With CCSD(T)//ωB97X-D3(BJ), we obtain for the gas-phase dissociative electron attachment e⁻ + BHMeCl → BHCl + CH3⁻ (remark: not checked against measurements) a thermodynamic threshold energy at 0 K of 4.41 eV.
With ωB97M-V//ωB97X-D3(BJ), we obtain for the gas-phase dissociative ionization e⁻ + TeI4 → TeI3 + I⁺ + 2 e⁻ (remark: not checked against measurements) a thermodynamic threshold energy at 0 K of 11.28 eV.
Calculations on electron-impact cracking of SiH₂ClI gas to SiHClI⁺ + H + 2e⁻ with CCSD(T)//ωB97X-D3(BJ) (remark: not checked against measurements) yield a thermodynamic threshold energy at 0 K of 11.33 eV.
With r2SCAN-D4//ωB97X-D3(BJ), we obtain for the gas-phase dissociative electron attachment e⁻ + WCl3(OH) → WCl2(OH) + Cl⁻ (remark: not checked against measurements) a thermodynamic threshold energy at 0 K of 0.33 eV.
With B2GP-PLYP-D3(BJ)//ωB97X-D3(BJ), we obtain for the gas-phase dissociative electron attachment e⁻ + PMe2(NHtBu) → PMe(NHtBu)⁻ + CH3 (remark: not checked against measurements) a thermodynamic threshold energy at 0 K of 2.45 eV.
Calculations on dissociative ionization of gaseous Rh(SiH₃)(CO)₂ by electron impact to give Rh(CO)₂ + SiH₃⁺ + 2 e⁻ with PBE0-D3(BJ)//ωB97X-D3(BJ) (remark: not checked against measurements) yield a thermodynamic threshold energy at 0 K of 11.01 eV.
With ωB97M-V//ωB97X-D3(BJ), we obtain for the gas-phase dissociative ionization e⁻ + Al(hfac) → Al + hfac⁺ (rearranged) + 2 e⁻ (hfac: hexafluoroacetylacetonato) (remark: not checked against measurements) a thermodynamic threshold energy at 0 K of 15.33 eV.
With ωB97M-V//ωB97X-D3(BJ), we obtain for electron-impact cracking of CrO₂Cl₂ gas to CrO₂Cl⁺ + Cl + 2e⁻ (remark: not checked against measurements) a thermodynamic threshold energy at 0 K of 13.55 eV.
With r2SCAN-D4//ωB97X-D3(BJ), we obtain for electron-impact cracking of H₂NO gas to HNO⁺ + H + 2e⁻ (remark: not checked against measurements) a thermodynamic threshold energy at 0 K of 12.93 eV.
With r2SCAN-D4//ωB97X-D3(BJ), we obtain for the gas-phase dissociative electron attachment e⁻ + Mo(NtBu)Br2 → Mo(NtBu)Br + Br⁻ (remark: not checked against measurements) a thermodynamic threshold energy at 0 K of 0.37 eV.
Calculations on the polar dissociation of an isolated BF(NH₂)₂ molecule to B(NH₂)₂⁺ and F⁻ by electron impact with PBE0-D3(BJ)//ωB97X-D3(BJ) (remark: not checked against measurements) yield a thermodynamic threshold energy at 0 K of 9.68 eV.
Calculations on the gas-phase EI fragmentation pathway Si₃Cl₈ + e⁻ → [Si(SiCl₃)Cl₂]⁺ + SiCl₃ + 2e⁻ (parent molecule: octachlorotrisilane) with ωB97M-V//ωB97X-D3(BJ) (remark: not checked against measurements) yield a thermodynamic threshold energy at 0 K of 10.69 eV.